At the LDA level, ordered In$_{0.8}$Ga$_{0.2}$P (I$\bar{4}$m2, tetragonal) shows a hole mass (harmonic mean over directions) of 0.119 m_e.